{"compound": "wurtzite GaN", "space_group": "P63mc", "system": "Mg on Ga's site next to interstitial F, charge 0, Cs symmetry, atom: the defect's F, with 1 N and 1 Mg as neighbours", "method": "DFT-r2SCAN", "bond angle N-F-Mg [degrees]": 148}
{"compound": "hydroxylated α-cristobalite SiO₂(101) (single silanols, 4.9 OH/nm²)", "system": "band of the Si-O stretch of OH bonded to Si (mixed with the bend of OH bonded to Si; motion of the slab's own bonds; the lower in wavenumber of 2 such; 2 modes per cell) at the reacting site after the step O-HfBr3* + H2O → O-HfBr2(OH)* + HBr (earlier: HfBr4 binds at O-H and loses Br as HBr), cell covering 1.6 square nanometres", "method": "DFT-PBEsol", "remark": "not checked against measurements; the product may have lower forms; rough, from few k-points", "infrared intensity (per cell, summed over both in-plane directions) [km/mol]": 210}
{"compound": "a-InGaZnO (In:Ga:Zn = 1:3:2)", "system": "O atom (bonded to 1 Ga and 3 Zn; 3.06 Å from the defect) at interstitial H (charge -1; as a hydroxyl; nearest metals Ga at 2.3 Å, Zn at 2.4 Å, Zn at 2.7 Å, In at 2.8 Å and Ga at 2.8 Å)", "method": "LAK on r2SCAN geometries", "remark": "such values missed their lab check; a learned potential made the glass; metals trap two of the electrons, and in HSE06 such forms are almost never as stable as charge +1; includes a lasting rearrangement of the glass", "quadrupole coupling C_Q of ¹⁷O [MHz]": 2.16}
{"compound": "amorphous SiBCN containing 8 atomic percent hydrogen (modeled as Si₂₈B₂₄N₅₄C₈H₁₀)", "system": "reaction B-N + CH3OH → B-OCH3 + H-N of one molecule with one B-N bond, local geometry of one site picked for a low-energy final state: 1.47 Å bond from the attacked B (3 N ligands) to the leaving N (bound to 3 B, angles to the bond 96° and 118°)", "method": "r2SCAN on r2SCAN+rVV10 geometries", "remark": "the same calculation in r2SCAN+rVV10 missed its lab check on reaction energies; the glass is a bond-switching model; this glass's gap and easiest reactions may be those of defects; the molecule splits at another bond first; the attacked bond doesn't fully break", "reaction energy (from the free gas and the empty glass, negative if favourable) [eV]": -2.12}
{"compound": "one Ta interstitial in FSG (SiOF) with 7% F", "system": "+1 charge state, average over supercells", "method": "DD-PBE0 on r2SCAN geometries", "remark": "not checked against measurements; the glass is a bond-switching model; a saddle is unconfirmed; a lower path may be missing; an electronic state is unsure", "barrier to migrate 10 Å from its lowest site [eV]": 3.88}
{"compound": "4H-SiC", "system": "vanadium-for-silicon substitution complexed with a magnesium-for-silicon substitution, 4H polytype, q = +1, S = 1, h and k sites of the Si sublattice, near-Cs symmetry", "method": "r2SCAN on HSE06 geometries", "remark": "such values missed their lab check; not corrected for spin contamination", "zero-field splitting D (spin-spin part only) [MHz]": 1399, "size of the zero-field splitting E (spin-spin part only) [MHz]": 206}
{"compound": "a-In-Ga-O (cation ratio In:Ga = 1:5)", "system": "Ga atom (neighbours O at 1.84, 1.85, 1.90 and 1.91 Å; nearest metal Ga at 3.07 Å; 3.9 Å from the defect) at an O vacancy holding one H (charge 0; as H on metal; the missing O was bonded to 1 In and 2 Ga; nearest metals Ga at 1.8 Å, Ga at 2.2 Å, In at 2.2 Å, Ga at 2.9 Å and Ga at 3.3 Å)", "method": "HSE06 on r2SCAN geometries", "remark": "a learned potential made the glass; it may ionize in a larger cell; this form is never the stable one in HSE06", "net s spin on the atom (in its PAW sphere) [electrons]": 0.007, "net p spin on the atom (in its PAW sphere) [electrons]": 0.009, "net d spin on the atom (in its PAW sphere) [electrons]": 0.008}
{"compound": "cubic Al₈SbAs₇", "space_group": "F4̄3m", "system": "iron interstitial, alloy with ordered site occupancies", "method": "DFT-HSE06", "remark": "a lower state may be missing; a charge may not be stable; this method missed its lab check", "highest stable charge [e]": 2}
{"compound": "single Ir interstitial in borosilicate glass containing four B per 15 Si atoms", "system": "mean over the most stable site of each cell", "method": "PBEsol on r2SCAN geometries", "remark": "not checked against measurements; the glass is a bond-switching model", "transition level above valence band (+2/+1) [eV]": 0.55, "transition level above valence band (+1/0) [eV]": 2.09, "transition level above valence band (0/-1) [eV]": 3.39}
{"compound": "amorphous In-Ga-Zn oxide (In:Ga:Zn = 1:1:4)", "system": "Zn atom (bonded to 4 O at 1.95 to 2.05 Å) (the 2nd highest in coupling of 3 such), defect-free, quenched sample 5", "method": "LAK on r2SCAN geometries", "remark": "such values missed their lab check; a learned potential made the glass; the sign means little, as η is near 1", "quadrupole coupling C_Q of ⁶⁷Zn [MHz]": 14.7}
{"compound": "reaction Rh(CH2CHCHCH2)(Cp)* → Rh(CH2CHCCH2)(Cp)* + H* on Rh(211) precovered with 7.9 O per nm²", "system": "1.78 nm² of surface per periodic cell", "method": "harmonic transition-state theory on optB88-vdW//rev-vdW-DF2", "remark": "the same calculation in rev-vdW-DF2 missed its lab check on clean surfaces' barriers; the surface itself rearranges; the layer rearranges into a higher form than its reference, and a lower one may exist; may be too fast, as any rise to the separated fragments isn't counted", "log10 of the forward rate constant in s⁻¹ (200 °C)": 4.0, "log10 of the forward rate constant in s⁻¹ (300 °C)": 5.7, "log10 of the forward rate constant in s⁻¹ (400 °C)": 7.0, "log10 of the reaction probability per collision from the gas (300 °C, if the layer doesn't block it)": 0.0}
{"compound": "a-In-Ga-O (cation ratio In:Ga = 2:1)", "system": "O atom (bonded to 1 In and 2 Ga; 3.09 Å from the defect) at an O vacancy (charge +2; the missing O was bonded to 1 In and 2 Ga; nearest metals Ga at 2.1 Å, In at 2.2 Å, Ga at 2.6 Å, Ga at 2.8 Å and In at 3.6 Å)", "method": "DFT-r2SCAN", "remark": "such values missed their lab check; a learned potential made the glass; includes a lasting rearrangement of the glass", "quadrupole coupling C_Q of ¹⁷O [MHz]": 6.09, "field-gradient asymmetry η": 0.25}
{"compound": "a-Ga-Zn-O (cation ratio Ga:Zn = 1:2)", "system": "O atom (bonded to 1 Ga and 2 Zn; 3.16 Å from the defect) at interstitial H (charge -1; as a hydroxyl; nearest metals Ga at 2.4 Å, Zn at 2.5 Å, Zn at 2.5 Å, Zn at 2.7 Å and Zn at 2.7 Å)", "method": "DFT-r2SCAN", "remark": "not checked against measurements; a learned potential made the glass; metals trap two of the electrons, and in HSE06 such forms are almost never as stable as charge +1; includes a lasting rearrangement of the glass; without the cell's charged background, about 0.2 eV higher per unit of positive charge; with the core hole its sign may differ", "initial-state O 1s binding-energy shift (relative to its element's mean in the defect-free film) [eV]": 0.05, "initial-state O 1s binding-energy shift (relative to the same atom without the defect) [eV]": 0.21}
{"compound": "gaseous AgO", "system": "name: silver monoxide", "method": "binary-encounter-Bethe (BEB) theory on Hartree-Fock orbitals with an ωB97M-V threshold", "remark": "not checked against measurements", "electron-impact ionization rate coefficient (Maxwellian electrons, kT = 2 eV) [m³/s]": 1.9e-16}
{"compound": "a-In-Zn-O (cation ratio In:Zn = 2:1)", "system": "O atom (bonded to 3 In and 1 Zn at 2.01 to 2.22 Å), quenched sample no. 5, free of defects", "method": "LAK on r2SCAN geometries", "remark": "such values missed their lab check; a learned potential made the glass; the sign means little, as η is near 1", "quadrupole coupling C_Q of ¹⁷O [MHz]": -1.70}
{"compound": "TiSi2", "space_group": "Fddd", "system": "Ca on Ti's site, rich limits set by the pure elements or spontaneous vacancies, ignoring other compounds", "method": "DFT-r2SCAN", "remark": "not checked against measurements", "solution energy (Ti-rich, Ca from bulk Ca) [eV]": 3.76, "solution energy (Si-rich, Ca from bulk Ca) [eV]": 2.17}